With HSE06 on r2SCAN+rVV10 geometries, we obtain for tetragonal (P42/nmc) ZrO$_2$:Al with Al at a cation-site fraction of 12.5% and compensating V_O at an O-site fraction of 3.12% (Zr$_{28}$Al$_4$O$_{62}$ SQS supercell, one configuration, matched to the polar phase's (111) plane at 0% biaxial strain, own lowest-energy orientation) (remark: not checked against measurements; the tetragonal cell is distorted, and is tetragonal only on average) a computed band gap (counting any defect levels) of 5.42 eV. Calculations on an N atom (bonded to C and W, and to Mo of the surface; one of 2 alike) of intact adsorbed W(NtBu)2(NMe2)2 on pristine Mo(110) (at a coverage of 0.65/nm²) with RPBE ΔSCF on r2SCAN+rVV10 geometries (remark: not checked against measurements; partly dissociated, with a bond stretched by over 18%; at best metastable, as a reacted form is lower) yield a core-level N 1s binding-energy shift (relative to N bonded to C and W in gaseous W(NtBu)2(NMe2)2, after adding the adsorbate-free surface's work function) of -0.55 eV. With LAK ΔSCF on r2SCAN geometries, we obtain for an O atom (of a hydroxyl; neighbours Ga at 1.94 Å (which has 5 O), Zn at 2.04 Å (6 O); H at 0.981 Å; 0.98 Å from the defect) at interstitial H (charge -1; as a hydroxyl; nearest metals Ga at 2.4 Å, Zn at 2.6 Å, In at 2.8 Å, Ga at 3.0 Å and Ga at 3.1 Å) in amorphous multicomponent oxide with In, Ga and Zn cations in a mole ratio of 2:3:1 (remark: a learned potential made the glass; metals trap two of the electrons, and in HSE06 such forms are almost never as stable as charge +1; includes a lasting rearrangement of the glass; without the cell's charged background, about 0.2 eV higher per unit of positive charge) a core-level O 1s binding-energy shift (relative to its element's mean in the defect-free film) of 0.76 eV. Calculations on MoCl$_5$ on the Si-terminated tetragonal MoSi$_2$(112) surface at an initial I coverage of 5.6 atoms/nm² (surface cell area 1.24 nm²) with optB88-vdW//rev-vdW-DF2 (remark: the same calculation in rev-vdW-DF2 missed its lab check on clean surfaces; the surface itself rearranges; the layer rearranges into a higher form than its reference, and a lower one may exist; the search may have missed a lower arrangement of the layer) yield an adsorption energy (negative if bound) of -1.25 eV.